Computed values

| compound | symmetry | theory | result |
|---|---|---|---|
| MnCs3F7 | P4/mbm, tetragonal | r2SCAN+U | mean Bader basin volume V_Bader of Cs 34.4 Å³; mean Bader basin volume V_Bader of Mn 6.2 Å³; mean Bader basin volume V_Bader of F 15.4 Å³ |
| Cs2BeGeO4 | Fddd | r2SCAN shifted to the HSE06 gap | a-axis refractive index at 589 nm 1.70; nb(589 nm) 1.67; real part of the refractive index for E ∥ c at 589 nm 1.66 |
| CsSbH2Cl8 | P-1 | r2SCAN+rVV10 | slope of Eg versus pressure -15.9 meV/GPa; calculated band-gap deformation potential dE_g/d ln V 0.18 eV; bulk modulus (K) 11.3 GPa |
| AuCu3La2As4 | P-4m2, tetragonal | r2SCAN | DOS at the Fermi level 0.15 per eV per atom |